{"compound": "orthorhombic AgLaI4", "space_group": "No. 26", "method": "HSE06@PBE", "calculated bandgap [eV]": 2.92}
{"compound": "monoclinic WMoO6", "space_group": "No. 4", "system": "-1% equibiaxial strain in (001)", "method": "PBEsol", "calculated bandgap [eV]": 1.22}
{"compound": "Pb3ZrHf2O9", "space_group": "Pmm2", "system": "on the lattice of Pb3ZrTi2O9", "method": "r2SCAN+rVV10", "calculated bandgap [eV]": 2.60}
{"compound": "InAlSb2", "space_group": "R3m", "method": "RPBE+D3", "calculated bandgap [eV]": 0.37}